{"formula": "crystalline Ag3Ta/Al2O3, with 4.5 O/nm² at the interface", "xc": "DFT-r2SCAN", "remark": "a learned potential made the glass", "work function of the parted electrode [eV]": 5.403, "unrelaxed work of separation [J/m²]": 2.584}
{"formula": "crystalline Ta3ZrN4/HfSiO4, with 2 O/nm² at the interface", "xc": "DFT-r2SCAN", "remark": "a learned potential made the glass", "work function of the parted electrode [eV]": 5.686, "unrelaxed work of separation [J/m²]": 1.552}
{"formula": "crystalline Os3V/ZrO2, with 7 O/nm² at the interface", "xc": "DFT-r2SCAN", "remark": "a learned potential made the glass", "work function of the parted electrode [eV]": 5.837, "unrelaxed work of separation [J/m²]": 1.741}
{"formula": "crystalline W3ZrC4/ZrO2, with 4.5 O/nm² at the interface", "xc": "DFT-r2SCAN", "remark": "a learned potential made the glass", "work function of the parted electrode [eV]": 4.948}
{"formula": "crystalline Tc/ZrO2, with 7 O/nm² at the interface", "xc": "DFT-r2SCAN", "remark": "a learned potential made the glass", "work function of the parted electrode [eV]": 5.901, "unrelaxed work of separation [J/m²]": 2.464}
{"formula": "crystalline W3AlN4/HfO2, with 2 O/nm² at the interface", "xc": "DFT-r2SCAN", "remark": "a learned potential made the glass", "work function of the parted electrode [eV]": 5.395, "unrelaxed work of separation [J/m²]": 2.554}
{"formula": "crystalline Hf3AlC4 on amorphous ZrO2 with 2 O/nm² between them", "xc": "DFT-r2SCAN", "remark": "a learned potential made the glass", "work function of the parted electrode [eV]": 4.678, "unrelaxed work of separation [J/m²]": 4.599}
{"formula": "crystalline Rh3Pb/HfO2", "xc": "DFT-r2SCAN", "remark": "a learned potential made the glass", "work function of the parted electrode [eV]": 4.410, "unrelaxed work of separation [J/m²]": 0.887}
{"formula": "RuTa on amorphous ZrO2", "xc": "DFT-r2SCAN", "remark": "a learned potential made the glass", "work function of the parted electrode [eV]": 4.136, "unrelaxed work of separation [J/m²]": 3.335}
{"formula": "AlMg on amorphous ZrO2", "xc": "DFT-r2SCAN", "remark": "a learned potential made the glass", "work function of the parted electrode [eV]": 3.705, "unrelaxed work of separation [J/m²]": 2.053}
{"formula": "crystalline Hf3MoC4 on amorphous HfO2 with 7 O/nm² between them", "xc": "DFT-r2SCAN", "remark": "a learned potential made the glass", "work function of the parted electrode [eV]": 5.201}
{"formula": "Ca3Pb/HfO2", "xc": "DFT-r2SCAN", "remark": "a learned potential made the glass", "work function of the parted electrode [eV]": 2.835}
{"formula": "crystalline HfTiN2/Al2O3, with 7 O/nm² at the interface", "xc": "DFT-r2SCAN", "remark": "a learned potential made the glass", "work function of the parted electrode [eV]": 4.939}
{"formula": "crystalline BeNi on amorphous Al2O3", "xc": "DFT-r2SCAN", "remark": "a learned potential made the glass", "work function of the parted electrode [eV]": 4.597, "unrelaxed work of separation [J/m²]": 2.061}
{"formula": "crystalline OsZn/Al2O3", "xc": "DFT-r2SCAN", "remark": "a learned potential made the glass", "work function of the parted electrode [eV]": 4.870, "unrelaxed work of separation [J/m²]": 1.280}
{"formula": "largely disordered Hf3Pd/ZrO2, with 7 O/nm² at the interface", "xc": "DFT-r2SCAN", "remark": "a learned potential made the glass", "work function of the parted electrode [eV]": 3.841}